First-principles data

With an estimate of Ce³⁺'s light (r2SCAN+U ΔSCF and a learned potential's force constants), we obtain for Sr3GeO5 (I4cm) an estimated Stokes shift for trivalent cerium of 0.45 eV and a predicted full width at half maximum of each of the two Ce³⁺ emission sub-bands at 300 K of 272 meV.